Simulation summary

## Pt2SSe2Te in P3m1, sheet, 1 layer
PW91 results
remark: doubtful: it includes the strain energy of another functional's geometry
ΔH_f: -0.3 eV per atom

## hexagonal GeSb2Te4 in R-3m
MACE-MPA-0 (machine-learned potential) results
ΔH_f: 0.0 eV per atom
expt.: formation enthalpy = -79.14 kJ/mol (layered tetradymite-like, 298 K, silver-saturated, extrapolated from 455-505 K, EMF of galvanic cells)

## ordered GaSe0.25S0.75 in No. 8
r2SCAN+D3(BJ) results
ΔH_f: -0.8 eV per atom

## Ta2NbC3 in No. 71
PW91 results
remark: doubtful: it includes the strain energy of another functional's geometry
ΔH_f: -0.7 eV per atom

## HfTe2 (hafnium ditelluride) in No. 164, nanosheet, 1L
MACE-MPA-0 (machine-learned potential) results
remark: doubtful: it includes the strain energy of another functional's geometry
ΔH_f: -0.8 eV per atom

## VWC in No. 31
PBE results
ΔH_f: -0.4 eV per atom

## beta-InSe in P63/mmc
PBE+D3(BJ) results
ΔH_f: -0.5 eV per atom
expt.: InSe (phase not stated): formation enthalpy = -28 kcal/mol (298 K)

## WGe2 (tungsten digermanide) in No. 139
PBE results
remark: doubtful: it includes the strain energy of another functional's geometry
ΔH_f: 0.1 eV per atom

## WVO4 in No. 65
PBE results
remark: doubtful: it includes the strain energy of another functional's geometry
ΔH_f: -2.1 eV per atom

## B20 AuBe
PBE results
remark: doubtful: it includes the strain energy of another functional's geometry
ΔH_f: -0.1 eV per atom

## B2 iron monoaluminide
SevenNet-l3i5 (machine-learned potential) results
ΔH_f: -0.4 eV per atom
expt.: formation enthalpy = -12.2 kcal/mol (B2)

## Ga2ScInO6 in P1
r²SCAN results
ΔH_f: -2.4 eV per atom

## ordered Mg0.75Cd0.25O in No. 215
MACE-MPA-0+D3(BJ) (machine-learned potential) results
ΔH_f: -2.4 eV per atom

## low cristobalite (silica)
PBE results
remark: doubtful: it includes the strain energy of another functional's geometry
ΔH_f: -2.8 eV per atom
expt.: formation enthalpy = -909.5 kJ/mol (α-cristobalite, 298 K)

## SnBiSbTe4 in No. 160
r2SCAN+rVV10 results
remark: doubtful: it includes the strain energy of another functional's geometry
ΔH_f: -0.2 eV per atom

## ordered Ge0.5Si0.5O2 in No. 20
LAK results
remark: doubtful: it includes the strain energy of another functional's geometry
ΔH_f: -2.4 eV per atom

## LaYAl2O6 in R32
WC results
remark: doubtful: it includes the strain energy of another functional's geometry
ΔH_f: -3.4 eV per atom

## Li7Mg in Im-3m
PBE results
ΔH_f: 0.0 eV per atom

## Sr2Sb2BiP in No. 74
r²SCAN results
ΔH_f: -0.7 eV per atom

## Ti4CrMoN6 in No. 12
PBE results
remark: doubtful: it includes the strain energy of another functional's geometry
ΔH_f: -1.2 eV per atom

## Ba2PbZn3O6 in No. 5
PBEsol results
ΔH_f: -1.9 eV per atom

## HfZrPt2Se8, sheet
PET-OMat-S (machine-learned potential) results
ΔH_f: -0.8 eV per atom

## AlGa3O6 in R3
RPBE results
remark: doubtful: it includes the strain energy of another functional's geometry
ΔH_f: -1.9 eV per atom

## ordered Ga0.8Al0.2As0.6Sb0.4 in No. 8
LDA results
ΔH_f: -0.3 eV per atom

## ZnSiN2 (zinc silicon nitride) in No. 160
SevenNet-0 (machine-learned potential) results
ΔH_f: -0.5 eV per atom

## Fe2P2S3Se3 in Cm
rVV10 results
ΔH_f: -0.2 eV per atom

## Ca4SiI4 in P-43m
LDA results
ΔH_f: -1.1 eV per atom

## ordered Sn0.2Si0.8C in No. 160
PBE results
remark: doubtful: it includes the strain energy of another functional's geometry
ΔH_f: 0.1 eV per atom

## SnGe2 in No. 156
PBE results
remark: doubtful: it includes the strain energy of another functional's geometry
ΔH_f: 0.1 eV per atom

## NbS2 (niobium disulfide) in No. 194
PBE+D3(BJ) results
ΔH_f: -1.2 eV per atom
expt.: NbS2 (phase not stated): formation enthalpy = -356 kJ/mol (298.15 K)

## ordered W0.4Mo0.6S0.6Se1.4 in No. 8, nanosheet, 1L
PET-OMAD-S+D3(BJ) (machine-learned potential) results
ΔH_f: -0.6 eV per atom

## Sc2AlGaO6 in Cm
SevenNet-l3i5 (machine-learned potential) results
ΔH_f: -3.0 eV per atom